{"compound": "reaction Ir(EtCp)(cod)* → Ir(cyclo[CCH2CH2CHCHCH2CH2CH])(EtCp)* + H* on Ir(211) precovered with 7.7 NH per nm²", "system": "1.82 nm² cell, cod: 1,5-cyclooctadiene", "method": "r2SCAN+rVV10//rev-vdW-DF2", "remark": "the same calculation in rev-vdW-DF2 missed its lab check on clean surfaces' barriers; an adsorbed state may be short-lived", "Ea from the adsorbed reactant [eV]": 0.87}
{"compound": "the reaction CoCp2* → Co(Cp)* + (Cp)* on Co/Si-terminated CoSi(100) precovered with 5.1 CH3 per nm²", "system": "1.56 nm² cell", "method": "rev-vdW-DF2", "remark": "this method missed its lab check on clean surfaces' barriers; a lower path may have been missed; DFT didn't follow the whole path", "Ea from the adsorbed reactant [eV]": 1.97, "Ea,app (from the gas-phase reactant) [eV]": 1.13}
{"compound": "the reaction Hf(CH3O)(MeCp)2(CH3)* → Hf(CH3O)(MeCp)(CH3)* + (MeCp)* on Si-terminated HfSi(210) (axes b < c < a)", "method": "RPBE//rev-vdW-DF2", "remark": "DFT didn't follow the whole path; the reactant is unbound in this method, so this means little", "Ea from the adsorbed reactant [eV]": 1.01}
{"compound": "the reaction CH3OH* → CH3O* + H* on Ru(0001) precovered with 5.9 CO per nm²", "system": "1.02 nm² cell", "method": "r2SCAN+rVV10//rev-vdW-DF2", "remark": "the same calculation in rev-vdW-DF2 missed its lab check on clean surfaces' barriers", "Ea from the adsorbed reactant [eV]": 1.04, "reverse activation barrier from the separately adsorbed products [eV]": 1.57, "transition-state destabilisation relative to the clean surface, both energies referenced to the gas (positive = less stable) [eV]": -0.06}
{"compound": "reaction Hf(NH3)(Cp)* → Hf(NH2)(Cp)* + H* on Hf/N-terminated HfN(100)", "method": "RPBE//rev-vdW-DF2", "remark": "the barrier may be too low, as DFT didn't follow the whole path", "Ea from the adsorbed reactant [eV]": 0.41}
{"compound": "reaction Mo(CH2CHCH2)Cp(CO)2* → Mo(CH2CCH2)Cp(CO)2* + H* on Mo(111)", "method": "r2SCAN+rVV10//rev-vdW-DF2", "remark": "the same calculation in rev-vdW-DF2 missed its lab check; the barrier may be far too high, as the path may not begin at the reactant's lowest pose", "Ea from the adsorbed reactant [eV]": 1.00, "Ea,app (from the gas-phase reactant) [eV]": -4.50}
{"compound": "Ru(CH3C(CH2)CH3)Cl(CO)3(ad) → RuCl(CO)3(ad) + CH3C(CH2)CH3(ad) on RuAl(110) (Al/Ru termination)", "method": "RPBE//rev-vdW-DF2", "remark": "a ligand is bound by another atom than usual; the barrier may be far too high, as the path may not begin at the reactant's lowest pose", "Ea from the adsorbed reactant [eV]": 0.87}
{"compound": "reaction MoO2Br2* → MoOBr2* + O* on Si-terminated Mo3Si(110) precovered with 3.7 N(CH3)2 per nm²", "system": "supercell area of 1.35 nm²", "method": "r2SCAN+rVV10//rev-vdW-DF2", "remark": "the same calculation in rev-vdW-DF2 missed its lab check on clean surfaces' barriers; the layer rearranges into a higher form than its reference, and a lower one may exist; the search may have missed a lower arrangement of the layer", "Ea from the adsorbed reactant [eV]": 0.65, "Ea,app (from the gas-phase reactant) [eV]": -2.54, "transition-state destabilisation relative to the clean surface, both energies referenced to the gas (positive = less stable) [eV]": 0.26}
{"compound": "C2H6* dissociation to 2 CH3* on W(110)", "method": "rev-vdW-DF2", "remark": "this method missed its lab check; only an estimate, as no saddle converged", "Ea from the adsorbed reactant [eV]": 1.41, "Ea,app (from the gas-phase reactant) [eV]": 1.17}
{"compound": "the reaction IrF6* → IrF5* + F* on Al/Ir-terminated IrAl(110) precovered with 15.6 Ir per nm²", "system": "1.02 nm² cell", "method": "rev-vdW-DF2", "remark": "this method missed its lab check on clean surfaces' barriers; DFT didn't follow the whole path", "Ea from the adsorbed reactant [eV]": 0.46, "Ea,app (from the gas-phase reactant) [eV]": -1.93, "transition-state destabilisation relative to the clean surface, both energies referenced to the gas (positive = less stable) [eV]": 2.24}
{"compound": "*Co(CH2CHCH2)(CO)3 decomposition to *Co(CO)3 + *CH2CHCH2 over the Si-terminated (111) facet of CoSi2 already covered by 6.1 Co adatoms per nm²", "system": "supercell area of 1.49 nm²", "method": "r2SCAN+rVV10//rev-vdW-DF2", "remark": "the same calculation in rev-vdW-DF2 missed its lab check on clean surfaces' barriers; a bond is so stretched that an adsorbate may be little more than its pieces; may include the slab's own magnetism; the barrier may be far too high, as the path may not begin at the reactant's lowest pose; a lower path, on which other bonds change too, may exist; only an estimate, as no saddle converged", "Ea from the adsorbed reactant [eV]": 1.31}
{"compound": "elementary step Al(N(CH3)2)(C5H5)* -> Al(N(CH3)2)* + C5H5* over Al-terminated Ni2Al3(10-11)", "method": "optB88-vdW//rev-vdW-DF2", "remark": "the same calculation in rev-vdW-DF2 missed its lab check", "Ea from the adsorbed reactant [eV]": 0.66}
{"compound": "reaction Rh(acac)(cod)* → Rh(cyclo[CCH2CH2CHCHCH2CH2CH])(acac)* + H* on Rh(211) precovered with 11.2 B per nm²", "system": "1.78 nm² cell, acac: acetylacetonate, cod: 1,5-cyclooctadiene", "method": "optB88-vdW//rev-vdW-DF2", "remark": "the same calculation in rev-vdW-DF2 missed its lab check on clean surfaces' barriers; the surface itself rearranges", "Ea from the adsorbed reactant [eV]": 0.75}
{"compound": "reaction Ni(CH2CHCH2)(Cp)* → Ni(cyclo[CCHCHCHCH])(CH2CHCH2)* + H* on Al/Ni-terminated NiAl(110) precovered with 10.7 H per nm²", "system": "supercell area of 0.94 nm²", "method": "RPBE//rev-vdW-DF2", "remark": "the reactant is unbound in this method, so this means little", "Ea from the adsorbed reactant [eV]": 1.52}
{"compound": "reaction Cu(P(CH3)3)(Cp)* → Cu(Cp)* + P(CH3)3* on Al-terminated θ-CuAl2(001) precovered with 6.6 CH3 per nm²", "system": "supercell area of 1.83 nm²", "method": "optB88-vdW//rev-vdW-DF2", "remark": "the same calculation in rev-vdW-DF2 missed its lab check on clean surfaces' barriers; the surface itself rearranges; the layer rearranges into a higher form than its reference, and a lower one may exist", "Ea from the adsorbed reactant [eV]": 0.81, "Ea,app (from the gas-phase reactant) [eV]": -0.07}
{"compound": "reaction AlBr2Cl* → AlBrCl* + Br* on Al-terminated D023-ZrAl3(110)", "method": "RPBE//rev-vdW-DF2", "Ea from the adsorbed reactant [eV]": 0.05, "Ea,app (from the gas-phase reactant) [eV]": -1.38}
{"compound": "the reaction Ni(CH2CHCH2)2* → Ni(CH2CHCH2)(CH2CHCH)* + H* on Si-terminated NiSi2(111) precovered with 5.2 CH2CHCH2 per nm²", "system": "1.15 nm² cell", "method": "RPBE//rev-vdW-DF2", "remark": "the surface itself rearranges; it may split as it lands; the layer has a lower arrangement that the search missed; the layer rearranges into a higher form than its reference, and a lower one may exist; the search may have missed a lower arrangement of the layer; the reactant is unbound in this method, so this means little", "Ea from the adsorbed reactant [eV]": 3.08}
{"compound": "splitting of surface-bound RhCl3 into surface-bound RhCl2 and Cl on the Al/Rh-terminated (110) face of RhAl already carrying 3.0 CH3CH(CH2)CH3 adsorbates per square nanometer", "system": "supercell area of 1.01 nm²", "method": "RPBE//rev-vdW-DF2", "remark": "the layer rearranges into a higher form than its reference, and a lower one may exist; an adsorbed state may be short-lived; it may split as it lands", "Ea from the adsorbed reactant [eV]": 0.27}
{"compound": "the reaction H2* → 2 H* on Si-terminated tetragonal WSi2(112) precovered with 9.6 H per nm²", "system": "1.24 nm² cell", "method": "optB88-vdW//rev-vdW-DF2", "remark": "the same calculation in rev-vdW-DF2 missed its lab check on clean surfaces' barriers", "Ea from the adsorbed reactant [eV]": 1.43, "Ea,app (from the gas-phase reactant) [eV]": 1.33, "transition-state destabilisation relative to the clean surface, both energies referenced to the gas (positive = less stable) [eV]": 0.69}
{"compound": "reaction NiCp(NO)* → Ni(Cp)* + NO* on Ni/Si-terminated NiSi(111) precovered with 2.6 H per nm²", "system": "supercell area of 1.16 nm²", "method": "RPBE//rev-vdW-DF2", "remark": "the layer rearranges into a higher form than its reference, and a lower one may exist", "Ea from the adsorbed reactant [eV]": 0.00, "Ea,app (from the gas-phase reactant) [eV]": -0.51, "transition-state destabilisation relative to the clean surface, both energies referenced to the gas (positive = less stable) [eV]": 0.50}
{"compound": "reaction Mo((CH3)3CN)2(N(CH3)2)2* → Mo((CH3)3CN)(N(CH3)2)2* + (CH3)3CN* on Si-terminated tetragonal MoSi2(112) precovered with 4.8 H per nm²", "system": "supercell area of 1.65 nm²", "method": "r2SCAN+rVV10//rev-vdW-DF2", "remark": "the same calculation in rev-vdW-DF2 missed its lab check on clean surfaces' barriers", "Ea from the adsorbed reactant [eV]": 1.73, "Ea,app (from the gas-phase reactant) [eV]": -1.52}
{"compound": "loss of one H atom from adsorbed CHCHCHCHCHC to the Pt(111) surface, leaving CHCCHCHCHC* and H*", "method": "r2SCAN+rVV10//rev-vdW-DF2", "remark": "the same calculation in rev-vdW-DF2 missed its lab check", "Ea from the adsorbed reactant [eV]": 1.10}
{"compound": "reaction Ni(CO)4* → Ni(CO)3* + CO* on Ni-terminated δ-Ni2Si(100) (axes b < a < c) precovered with 3.8 CO per nm²", "system": "supercell area of 1.05 nm²", "method": "r2SCAN+rVV10//rev-vdW-DF2", "remark": "the same calculation in rev-vdW-DF2 missed its lab check on clean surfaces' barriers; the layer rearranges into a higher form than its reference, and a lower one may exist; it may split as it lands; only an estimate, as no saddle converged", "Ea from the adsorbed reactant [eV]": 0.04}
{"compound": "the reaction CH3CCHCCH* → CH2CCHCCH* + H* on Sc/Si-terminated ScSi(010) (axes c < a < b)", "method": "RPBE//rev-vdW-DF2", "Ea from the adsorbed reactant [eV]": 0.98}
{"compound": "reaction Ti(CH2)* → Ti* + CH2* on Si/Ti-terminated C54-TiSi2(131) (axes a < b < c)", "method": "rev-vdW-DF2", "remark": "this method missed its lab check", "Ea from the adsorbed reactant [eV]": 0.41}